Calculations on MoAu6Zn in P4/mmm with r²SCAN yield a lowest optical-branch frequency at the BZ center (negative for an imaginary mode) of 51.24 cm-1.
With r²SCAN, we obtain for La3SbAs2 in Immm a mass per unit volume of 6.023 g cm⁻³, a mean nearest-neighbour (NN) spacing of 3.109 Å, an a of 4.456 Å, a unit-cell parameter b of 6.343 Å, a c-axis lattice parameter of 13.43 Å and an average nearest-neighbor distance at the 6-coordinate Sb site of 3.222 Å.
Calculations on AlBa2 in I4/mmm with LDA (remark: doubtful: it relaxed to a cell whose proportions differ from the given one's by over 8%) yield a formation energy of -0.2 eV/atom.
With BEEF-vdW, we obtain for Sr5Se4Te in Immm (+1.2% uniaxial strain along [001]) a V/N of 33 A^3/atom.
Calculations on GaCd2Ag in R3m with GGA-PBEsol yield a calculated energy gap of 0.0 eV.
With PET-MAD-S 1.6 (machine-learned potential), we obtain for Al5AsSb4 in R3m a Hill-averaged shear modulus G_H of 28.84 GPa, an E_Hill of 73.34 GPa, an elastic stiffness c11 of 95.94 GPa, an elastic stiffness c12 of 34.11 GPa, an elastic stiffness c13 of 28.35 GPa and an elastic stiffness c33 of 108.7 GPa.
With PET-OMat-S (machine-learned potential), we obtain for Ta2Si3C4Ge in I-4m2 ((110)-plane biaxial strain: -3%) a V/N of 14 A^3/atom.
With GGA-PBEsol, we obtain for PdCuSc2 in Fm-3m (on the lattice of PdCuAl2) a lowest optical-branch frequency at the BZ center (negative for an imaginary mode) of 155.5 cm-1.
With GGA-PBEsol, we obtain for Al2CS in P-4m2 (+2.25% shear strain between [001] and [110]) a calculated direct gap E_g,dir of 1.313 eV.
With MS-PBEl, we obtain for titanium(III) oxide in C2/m (remark: doubtful: the cells may be in different spin or electronic states, so their differences needn't come from the stated change) a mean density of states in a window of roughly ±0.4 eV centred on E_F of 0.458 states/eV per atom.
With PET-OMAD-S (machine-learned potential), we obtain for SrCa4CdS6 in C2/m a Hill-averaged shear modulus G_H of 34.79 GPa, an E_Hill of 87.45 GPa, a Poisson's ratio (Voigt–Reuss–Hill average) of 0.257, an isotropic aggregate V_P of 5.604 km/s, a polycrystalline transverse sound velocity of 3.207 km/s and an elastic Debye temperature θ_D of 375.1 K.
With LDA, we obtain for bronze-phase titanium dioxide (+1.5% [001] uniaxial strain, lateral dimensions fixed) a calculated direct gap E_g,dir of 2.872 eV. Measurements on unstrained TiO2 (anatase, I41/amd) find a smallest direct gap of 3.5 eV.
Calculations on Ag3LiNa2C6 in R32 with r²SCAN yield a lowest optical-branch frequency at the BZ center (negative for an imaginary mode) of 36.27 cm-1, a mean clamped-ion dielectric constant of 3.577, a directionally averaged long-wavelength refractive index of 1.891 and a n_e − n_o of 0.467.
With PET-OMAD-S (machine-learned potential), we obtain for LuLaP2 in R-3m a lowest optical-branch frequency at the BZ center (negative for an imaginary mode) of 90.25 cm-1.
Calculations on VTa2Si2 in P4/mbm with PET-OMAD-S (machine-learned potential) yield an elastic stiffness c44 of 135.8 GPa, a Poisson's ratio (Voigt–Reuss–Hill average) of 0.273, an isotropic aggregate V_P of 5.677 km/s, a polycrystalline transverse sound velocity of 3.172 km/s and an elastic Debye temperature θ_D of 429.7 K.
With GGA-PBEsol, we obtain for AuInI2 in C2/m (uniaxial strain ε = -1% along [100]) a V/N of 38 A^3/atom.
Calculations on boron nitride in Fmm2 (biaxially strained by +2% in the (010) plane, cell otherwise fixed) with r2SCAN+rVV10 yield a mean nearest-neighbour (NN) spacing of 1.473 Å, a shortest center-to-vertex distance in the B coordination polyhedron of 1.473 Å and a d_max from B to its first coordination shell of 1.473 Å.
Calculations on Cd2Si2As3N in C2 with HISS yield a harmonic average of the effective mass of holes over crystal directions of 0.577 m0.
With r²SCAN, we obtain for ScLaSbTe in R3m a mean density of states in a window of roughly ±0.2 eV centred on E_F of 0.478 states/eV per atom, an average Fermi velocity of 5.324 10⁵ m/s, an intraband plasma frequency ω_p (isotropic average) of 3.791 eV, a Drude ħω_p (ab-plane component) of 3.710 eV, a Drude plasma frequency for light polarized along c of 3.946 eV and a ⟨ρλ⟩ (orientational average) of 20.52 10⁻¹⁶ Ω m².
Calculations on Mg3Zn3HfO8 in C2/m with r²SCAN yield a formation energy of -2.4 eV/atom.
Calculations on In2Ga4As5Sb in P3m1 with optB88-vdW (remark: doubtful: it includes the strain energy of another functional's geometry) yield a formation energy of -0.2 eV/atom.
With LDA, we obtain for Al5ScY4 in P4/mmm a mean density of states in a window of roughly ±0.2 eV centred on E_F of 0.413 states/eV per atom.
Calculations on AlRhCo2 in P4/mmm with r²SCAN yield a mean density of states in a window of roughly ±0.2 eV centred on E_F of 0.635 states/eV per atom, an average Fermi velocity of 3.462 10⁵ m/s, a near-E_F spin polarization of -62.82 % and a maximum site-projected spin moment of 1.892 Bohr magnetons.
Calculations on Ca2SrAs2 in P-3m1 (with the lattice vectors of SrCa2P2) with DD-RSH-CAM yield a calculated energy gap of 2.4 eV.
Calculations on ordered CrS1.5Se0.5 in P3m1 (at 4 gigapascals) with LDA+U yield a V/N of 15 A^3/atom.
Calculations on MoRu in Pmma with PET-OMAD-S (machine-learned potential) yield a Hill-averaged shear modulus G_H of 103.0 GPa, an E_Hill of 275.8 GPa, a Poisson's ratio (Voigt–Reuss–Hill average) of 0.339, an isotropic aggregate V_P of 6.080 km/s, a polycrystalline transverse sound velocity of 2.998 km/s and an elastic Debye temperature θ_D of 413.0 K.
With PET-OMat-S (machine-learned potential), we obtain for iron(III) tantalate in F222 a bulk elastic modulus of 167 GPa.
Calculations on sodium antimonite in C2/c with vdW-DF2 yield a V/N of 16 A^3/atom.
With GGA-PBEsol, we obtain for NiCoGeSi3 in R3m (uniaxial strain ε = -0.8% along [0001]) a mean density of states in a window of roughly ±0.2 eV centred on E_F of 0.203 states/eV per atom, a strain energy E_s of 0.610 meV per atom and an axial stress under uniaxial loading (tensile positive) of -1.670 GPa.
With MS1, we obtain for ordered AlP0.5Sb0.5 in R3m (biaxially strained by -4.5% in the (10-10) plane, cell otherwise fixed) a strain energy E_s of 58.62 meV per atom and an average of the two in-plane principal stresses (tension taken as positive) of -9.094 GPa.
Calculations on ordered Ba0.8Ca0.2Te in I4/mmm ((110)-plane biaxial strain: +1.6%) with GGA-PBEsol yield a V/N of 41 A^3/atom.
Calculations on W2RuTiN4 in Pmm2 with GGA-PBEsol yield a lowest optical-branch frequency at the BZ center (negative for an imaginary mode) of 24.65 cm-1.